Calculated properties

Task: estimate the r²SCAN on r²SCAN+rVV10 geometries result for 2H-WS2 (P63/mmc) with Os on 4.17% of the W sites (7.7×10²⁰ cm⁻³) (bulk layered crystal, periodic array of neutral dopants, at the undoped r2SCAN+rVV10 lattice, site symmetry mm2, no spin-orbit coupling) (remark: not checked against measurements).
Answer: calculated band gap of the pristine host 1.149 eV and calculated bandgap from the top of the filled bands to the bottom of the empty bands in the doped cell, on the sampled k-mesh 0.483 eV

Task: estimate the HSE06 on r²SCAN+rVV10 geometries result for 2H-MoSe2:Br (P63/mmc, [Br] = 6.7×10²⁰ cm⁻³, 2.08% of Se sites) (neutral dopants periodically arranged in the layered bulk, cell fixed to the undoped r2SCAN+rVV10 one, spin-orbit interaction omitted) (remark: not checked against measurements).
Answer: calculated band gap of the pristine host 1.388 eV

Q: What does LAK on r²SCAN geometries give for heavily doped AlP (F-43m) with 3.12% substitution of P by Si ([Si] = 7.6×10²⁰ cm⁻³) (ordered doping, neutral -43m-symmetry centers, lattice parameters constrained to undoped r2SCAN values, excluding spin-orbit coupling) (remark: not checked against measurements)?
A: The calculated band gap of the pristine host is 2.399 eV.

Task: estimate the TASK on r²SCAN geometries result for GaAlAs2 (P-4m2) with O on 1.56% of the As sites (3.4×10²⁰ cm⁻³) (ordered alloy, periodic array of neutral dopants, at the undoped r2SCAN lattice, site symmetry mm2, no spin-orbit coupling) (remark: not checked against measurements).
Answer: calculated band gap of the pristine host 1.992 eV

Q: What does HSE06 on r²SCAN+rVV10 geometries give for 2H-phase MoSe2 (P63/mmc) with 6.25% substitution of I for Se (dopant density 2.0×10²¹ cm⁻³) (neutral dopants periodically arranged in the layered bulk, cell fixed to the undoped r2SCAN+rVV10 one, spin-orbit interaction omitted) (remark: not checked against measurements)?
A: The calculated band gap of the pristine host is 1.388 eV.

Task: estimate the TASK on r²SCAN geometries result for heavily doped AlAs (F-43m) with 1.56% substitution of Al by C ([C] = 3.4×10²⁰ cm⁻³) (periodic dopants in charge state q = 0, undoped lattice parameters from r2SCAN, w/o SOC) (remark: not checked against measurements).
Answer: calculated band gap of the pristine host 2.451 eV

Task: estimate the TASK on r²SCAN geometries result for BP (F-43m) with Si on 6.25% of the B sites (2.7×10²¹ cm⁻³) (periodic array of neutral dopants, at the undoped r2SCAN lattice, no spin-orbit coupling) (remark: not checked against measurements).
Answer: calculated band gap of the pristine host 1.479 eV

Q: What does TASK on r²SCAN geometries give for heavily I-doped ZnO (P6₃mc) at a doping level of 5.9×10²⁰ cm⁻³ (1.39% of O replaced) (periodic dopants in charge state q = 0, undoped lattice parameters from r2SCAN, w/o SOC) (remark: not checked against measurements)?
A: The calculated band gap of the pristine host is 2.066 eV.